Calculated properties

Hf2ON2 [P1, triclinic] by r²SCAN shifted to the HSE06 gap → onset of direct absorption at 1 per μm 3.77 eV, calculated onset above band gap 0.59 eV, onset of direct absorption at 10 per μm 4.28 eV, direct absorption at 589 nm 0.00 per μm, efficiency of an ideal solar cell 0.5 μm thick by direct absorption 0.7 %
Rb3K3NiBr8 [R-3m] by r²SCAN+U+rVV10 shifted to the HSE06 gap → onset of direct absorption at 1 per μm 4.28 eV, calculated onset above band gap 0.32 eV, onset of direct absorption at 10 per μm 4.36 eV, direct absorption at 589 nm 0.00 per μm, efficiency of an ideal solar cell 0.5 μm thick by direct absorption 0.0 %
C15H17BrO3S [P-1] by r²SCAN+rVV10 shifted to the HSE06 gap → onset of direct absorption at 1 per μm 4.58 eV, calculated onset above band gap 0.29 eV, onset of direct absorption at 10 per μm 4.65 eV, direct absorption at 589 nm 0.00 per μm, efficiency of an ideal solar cell 0.5 μm thick by direct absorption 0.0 %
RaSn3Br8 [R-3m] by r²SCAN+rVV10 shifted to the HSE06 gap → onset of direct absorption at 1 per μm 3.20 eV, calculated onset above band gap 0.54 eV, onset of direct absorption at 10 per μm 3.57 eV, direct absorption at 589 nm 0.00 per μm, efficiency of an ideal solar cell 0.5 μm thick by direct absorption 2.7 %
Pb3Na6P4S16 [R3m, rhombohedral] by r²SCAN shifted to the HSE06 gap + SOC → onset of direct absorption at 1 per μm 3.05 eV, calculated onset above band gap 0.13 eV, onset of direct absorption at 10 per μm 3.44 eV, direct absorption at 589 nm 0.00 per μm, efficiency of an ideal solar cell 0.5 μm thick by direct absorption 4.1 %
CuGeO3 (copper germanate) [R-3, rhombohedral] by r²SCAN shifted to the HSE06 gap → onset of direct absorption at 1 per μm 4.31 eV, calculated onset above band gap 0.00 eV, onset of direct absorption at 10 per μm 4.36 eV, direct absorption at 589 nm 0.00 per μm, efficiency of an ideal solar cell 0.5 μm thick by direct absorption 0.0 %
W2FeTlO8 [P-3m1, trigonal] by r²SCAN+U shifted to the HSE06 gap → onset of direct absorption at 1 per μm 3.84 eV, calculated onset above band gap 0.12 eV, onset of direct absorption at 10 per μm 3.94 eV, direct absorption at 589 nm 0.00 per μm, efficiency of an ideal solar cell 0.5 μm thick by direct absorption 0.2 %
KCu2Br2Cl [Cmcm] by r²SCAN+rVV10 shifted to the HSE06 gap → onset of direct absorption at 1 per μm 3.78 eV, calculated onset above band gap 0.24 eV, onset of direct absorption at 10 per μm 5.00 eV, direct absorption at 589 nm 0.00 per μm, efficiency of an ideal solar cell 0.5 μm thick by direct absorption 0.5 %
VZnBaF7 [P21/c, monoclinic] by r²SCAN+U shifted to the HSE06 gap → onset of direct absorption at 1 per μm 5.59 eV, calculated onset above band gap 1.98 eV, onset of direct absorption at 10 per μm 7.68 eV, direct absorption at 589 nm 0.00 per μm, efficiency of an ideal solar cell 0.5 μm thick by direct absorption 0.2 %
Mo2LaF11 [Ibam, orthorhombic] by r²SCAN+U shifted to the HSE06 gap → onset of direct absorption at 1 per μm 3.73 eV, calculated onset above band gap 0.85 eV, onset of direct absorption at 10 per μm 4.61 eV, direct absorption at 589 nm 0.00 per μm, efficiency of an ideal solar cell 0.5 μm thick by direct absorption 1.1 %
MgMo2O7 (magnesium dimolybdate) [P21/c, monoclinic] by r²SCAN shifted to the HSE06 gap (remark: the DFT code lacked the memory to interpolate this spectrum, and summed it over its coarse mesh of k-points alone, so its values can be far off) → onset of direct absorption at 1 per μm 5.17 eV, calculated onset above band gap 0.06 eV, onset of direct absorption at 10 per μm 5.35 eV, direct absorption at 589 nm 0.00 per μm, efficiency of an ideal solar cell 0.5 μm thick by direct absorption 0.0 %
AgTl2Br2Cl [Cmc21, orthorhombic] by r²SCAN+rVV10 shifted to the HSE06 gap → onset of direct absorption at 1 per μm 3.35 eV, calculated onset above band gap 0.06 eV, onset of direct absorption at 10 per μm 3.68 eV, direct absorption at 589 nm 0.00 per μm, efficiency of an ideal solar cell 0.5 μm thick by direct absorption 2.0 %
NH4ZnBP2O8 [P-1, triclinic] by r²SCAN shifted to the HSE06 gap → onset of direct absorption at 1 per μm 7.45 eV, calculated onset above band gap 0.49 eV, onset of direct absorption at 10 per μm 8.41 eV, direct absorption at 589 nm 0.00 per μm, efficiency of an ideal solar cell 0.5 μm thick by direct absorption 0.0 %
RuCdLiF6 [P-31c, trigonal] by r²SCAN shifted to the HSE06 gap → onset of direct absorption at 1 per μm 4.33 eV, calculated onset above band gap 1.55 eV, onset of direct absorption at 10 per μm 6.93 eV, direct absorption at 589 nm 0.00 per μm, efficiency of an ideal solar cell 0.5 μm thick by direct absorption 1.8 %
AuBiK2Cl6 [P1, triclinic] by r²SCAN+rVV10 shifted to the HSE06 gap → onset of direct absorption at 1 per μm 4.37 eV, calculated onset above band gap 0.12 eV, onset of direct absorption at 10 per μm 4.63 eV, direct absorption at 589 nm 0.00 per μm, efficiency of an ideal solar cell 0.5 μm thick by direct absorption 0.0 %
Ga4CO4 [Cmc21, orthorhombic] by r²SCAN shifted to the HSE06 gap → onset of direct absorption at 1 per μm 4.23 eV, calculated onset above band gap 0.03 eV, onset of direct absorption at 10 per μm 4.86 eV, direct absorption at 589 nm 0.00 per μm, efficiency of an ideal solar cell 0.5 μm thick by direct absorption 0.0 %
high-temperature Ba3YB3O9 by r²SCAN shifted to the HSE06 gap → onset of direct absorption at 1 per μm 6.69 eV, calculated onset above band gap 0.21 eV, onset of direct absorption at 10 per μm 7.03 eV, direct absorption at 589 nm 0.00 per μm, efficiency of an ideal solar cell 0.5 μm thick by direct absorption 0.0 %
GaFeBi2O6 [P21/c, monoclinic] by r²SCAN+U shifted to the HSE06 gap → onset of direct absorption at 1 per μm 3.09 eV, calculated onset above band gap 0.16 eV, onset of direct absorption at 10 per μm 3.35 eV, direct absorption at 589 nm 0.00 per μm, efficiency of an ideal solar cell 0.5 μm thick by direct absorption 3.5 %
RbAc(HF2)2F2 [C2/c] by r²SCAN shifted to the HSE06 gap → onset of direct absorption at 1 per μm 9.03 eV, calculated onset above band gap 0.13 eV, onset of direct absorption at 10 per μm 10.42 eV, direct absorption at 589 nm 0.00 per μm, efficiency of an ideal solar cell 0.5 μm thick by direct absorption 0.0 %
In2BiS4 [P4/nnc, tetragonal] by r²SCAN+rVV10 shifted to the HSE06 gap → onset of direct absorption at 1 per μm 2.95 eV, calculated onset above band gap 0.25 eV, onset of direct absorption at 10 per μm 3.05 eV, direct absorption at 589 nm 0.00 per μm, efficiency of an ideal solar cell 0.5 μm thick by direct absorption 4.6 %
NaLi2AlF6 [R3] by r²SCAN shifted to the HSE06 gap → onset of direct absorption at 1 per μm 10.34 eV, calculated onset above band gap 0.12 eV, onset of direct absorption at 10 per μm 10.74 eV, direct absorption at 589 nm 0.00 per μm, efficiency of an ideal solar cell 0.5 μm thick by direct absorption 0.0 %
CuMgVO4 [Cmcm] by r²SCAN shifted to the HSE06 gap → onset of direct absorption at 1 per μm 2.84 eV, calculated onset above band gap 0.20 eV, onset of direct absorption at 10 per μm 2.88 eV, direct absorption at 589 nm 0.00 per μm, efficiency of an ideal solar cell 0.5 μm thick by direct absorption 6.0 %
PuSrO2I [P21/m, monoclinic] by r²SCAN+rVV10 shifted to the HSE06 gap → onset of direct absorption at 1 per μm 2.92 eV, calculated onset above band gap 0.01 eV, onset of direct absorption at 10 per μm 3.76 eV, direct absorption at 589 nm 0.00 per μm, efficiency of an ideal solar cell 0.5 μm thick by direct absorption 4.5 %
TlRbI2 [R-3m, rhombohedral] by r²SCAN+rVV10 shifted to the HSE06 gap → onset of direct absorption at 1 per μm 4.05 eV, calculated onset above band gap 0.22 eV, onset of direct absorption at 10 per μm 4.49 eV, direct absorption at 589 nm 0.00 per μm, efficiency of an ideal solar cell 0.5 μm thick by direct absorption 0.1 %
LuK3F6 [C2/m, monoclinic] by r²SCAN shifted to the HSE06 gap → onset of direct absorption at 1 per μm 8.40 eV, calculated onset above band gap 0.15 eV, onset of direct absorption at 10 per μm 10.43 eV, direct absorption at 589 nm 0.00 per μm, efficiency of an ideal solar cell 0.5 μm thick by direct absorption 0.0 %
Lu2Ge2O7 [P-1] by r²SCAN shifted to the HSE06 gap → onset of direct absorption at 1 per μm 5.63 eV, calculated onset above band gap 0.17 eV, onset of direct absorption at 10 per μm 6.52 eV, direct absorption at 589 nm 0.00 per μm, efficiency of an ideal solar cell 0.5 μm thick by direct absorption 0.0 %
C24H22N8O8Zn [P-1, triclinic] by r²SCAN+rVV10 shifted to the HSE06 gap → onset of direct absorption at 1 per μm 3.31 eV, calculated onset above band gap 0.16 eV, onset of direct absorption at 10 per μm 3.43 eV, direct absorption at 589 nm 0.00 per μm, efficiency of an ideal solar cell 0.5 μm thick by direct absorption 2.4 %
In3K2CsBr6 [C2/m, monoclinic] by r²SCAN+rVV10 shifted to the HSE06 gap → onset of direct absorption at 1 per μm 3.52 eV, calculated onset above band gap 0.41 eV, onset of direct absorption at 10 per μm 3.82 eV, direct absorption at 589 nm 0.00 per μm, efficiency of an ideal solar cell 0.5 μm thick by direct absorption 1.1 %
FeSn2O2Cl2 [C2/m] by r²SCAN+U+rVV10 shifted to the HSE06 gap → onset of direct absorption at 1 per μm 3.02 eV, calculated onset above band gap 0.20 eV, onset of direct absorption at 10 per μm 3.59 eV, direct absorption at 589 nm 0.00 per μm, efficiency of an ideal solar cell 0.5 μm thick by direct absorption 4.0 %
Ta2TiZnBa4O12 [I41/amd, tetragonal] by r²SCAN shifted to the HSE06 gap → onset of direct absorption at 1 per μm 4.09 eV, calculated onset above band gap 0.33 eV, onset of direct absorption at 10 per μm 4.38 eV, direct absorption at 589 nm 0.00 per μm, efficiency of an ideal solar cell 0.5 μm thick by direct absorption 0.0 %
K3Rh2IrO6 [C2/m] by r²SCAN shifted to the HSE06 gap → onset of direct absorption at 1 per μm 3.17 eV, calculated onset above band gap 0.24 eV, onset of direct absorption at 10 per μm 3.34 eV, direct absorption at 589 nm 0.00 per μm, efficiency of an ideal solar cell 0.5 μm thick by direct absorption 2.7 %
CaMg3C4O12 [R32, rhombohedral] by r²SCAN shifted to the HSE06 gap → onset of direct absorption at 1 per μm 7.26 eV, calculated onset above band gap 0.23 eV, onset of direct absorption at 10 per μm 8.18 eV, direct absorption at 589 nm 0.00 per μm, efficiency of an ideal solar cell 0.5 μm thick by direct absorption 0.0 %